{"formula": "BiSbSeTe2", "case": "2D slab, strained +4% along both in-plane axes", "xc": "rVV10", "direction-averaged hole mass m_h (harmonic mean) [m0]": 0.700, "E_strain [meV per atom]": 22.73, "mean in-plane stress (σ_xx + σ_yy)/2 (negative in compression) [N/m]": 2.625}
{"formula": "NbTlC2", "sg": "#186", "xc": "DFT (PBE)", "stiffness matrix element C33 [GPa]": 174.9, "stiffness matrix element C44 [GPa]": 15.97, "isotropic Poisson ratio (VRH)": 0.350, "polycrystalline longitudinal elastic wave velocity v_l [km/s]": 4.266, "transverse acoustic velocity v_T in polycrystalline form [km/s]": 2.048, "Debye temperature from elastic wave velocities [K]": 269.2}
{"formula": "chalcopyrite silver indium selenide", "xc": "r2SCAN+D4", "frequency of the lowest Γ-point optical mode (negative values denote imaginary frequencies) [cm-1]": 21.47}
{"formula": "wurtzite aluminum phosphide", "sg": "#186", "case": "uniaxially strained by +2% along [1-100]", "xc": "DFT (PBEsol)", "cell volume per atom [Å³/atom]": 21.0}
{"formula": "Ga2VSc", "sg": "#47", "xc": "MACE-MPA-0 (machine-learned potential)", "remark": "without LO-TO splitting", "highest optical phonon frequency at Γ [cm-1]": 228}
{"formula": "AlZr2Hf", "sg": "#225", "xc": "DFT (PBE)", "DOS within ~0.2 eV of E_F [states/eV per atom]": 1.402, "average v_F [10⁵ m/s]": 2.507}
{"formula": "Bi3Sn3Th2", "sg": "#166", "case": "uniaxially strained by +3% along [0001]", "xc": "DFT (r2SCAN)", "remark": "doubtful", "DOS within ~0.2 eV of E_F [states/eV per atom]": 0.630, "E_strain [meV per atom]": 4.710}
{"formula": "AuLiB2C2", "sg": "#164", "xc": "PET-OMat-S (machine-learned potential)", "remark": "doubtful: it includes the strain energy of another functional's geometry", "formation enthalpy [eV atom⁻¹]": 0.00}
{"formula": "Sn2FeMn5", "sg": "#38", "case": "P = 5 GPa", "xc": "DFT (PBE)", "DOS within ~0.2 eV of E_F [states/eV per atom]": 0.735, "spin polarisation near the Fermi level [%]": 15.82, "largest local spin magnetic moment μ_spin [μB]": 1.623}
{"formula": "alpha-PbO2-type germania", "sg": "#60", "xc": "WC", "formation enthalpy [eV atom⁻¹]": -1.61, "experiment": "GeO2 (phase not stated): formation enthalpy -536.8 kJ/mol, or -1.855 eV/atom (298 K)"}
{"formula": "YScN2", "sg": "P-3m1", "xc": "PET-OMat-S (machine-learned potential)", "Hill-averaged shear modulus G_H [GPa]": 128.5, "Hill-averaged Young's modulus [GPa]": 308.3, "stiffness matrix element C11 [GPa]": 342.6, "stiffness matrix element C12 [GPa]": 92.44, "stiffness matrix element C13 [GPa]": 77.17, "stiffness matrix element C33 [GPa]": 359.1}
{"formula": "SnTiS4", "sg": "#164", "case": "P = 1 GPa", "xc": "PBE+D3(BJ)", "lattice parameter a [Å]": 3.516, "unit-cell parameter c [Å]": 11.12, "theoretical density [g/cm^3]": 4.110, "average nearest-neighbor distance [Å]": 2.491, "shortest Sn–neighbor distance in the first coordination shell [Å]": 2.538, "longest Sn bond length in the first coordination shell [Å]": 2.538}